Calculations on Heusler AlTiZr₂ with DFT (PBE) yield a total magnetic moment per atom of 0.00 μ_B/atom. With r2SCAN meta-GGA, we obtain for Cu₄KS₃ in P4/mmm a total magnetic moment per atom of 0.00 μ_B/atom. Calculations on ClFFe in Pmmn with r2SCAN+rVV10 yield a total magnetic moment per atom of 0.00 μ_B/atom. With r2SCAN meta-GGA, we obtain for BrEuF in Pnma (remark: the magnetic order is undecided) a total magnetic moment per atom of 2.33 μ_B/atom.